Simulation summary

Crystal & Space group & Case & Theory & Remark & Surface energy [J/m2] \\
\hline
SrAg2Al2 (100) surface & I4/mmm & 6.5 Å film & LDA & doubtful: it includes the strain energy of another functional's geometry & 1.02 \\
KScS2 (11-20) surface & R-3m & 9.5 Å film & PET-OMAD-S+D3(BJ) (machine-learned potential) & - & 0.98 \\
ZrIrPtZn (100) surface & I-4m2 & 8.2 Å film & BLYP & doubtful: it includes the strain energy of another functional's geometry & 1.66 \\
Nb5Ru (110) surface & P4/mmm & 4.5 Å film & r²SCAN+D3(BJ) & - & 2.83 \\